Simulation summary

- GaN, Ga-site In paired with a N-site vacancy (In_Ga–V_N), charge 0, spin 1/2, about Cs symmetry, nucleus: N with 4 Ga at 1.93 to 1.95 Å, 1.95 Å from the atom with the most spin: DD-PBE0 on HSE06 geometries isotropic hyperfine parameter A_iso of ¹⁴N 36.4 MHz, ¹⁴N anisotropic hyperfine constant b (A∥ = a + 2b) 3.89 MHz, ¹⁴N nuclear quadrupole coupling constant -0.11 MHz, site spin magnetisation (Voronoi-cell integration) 0.086 electrons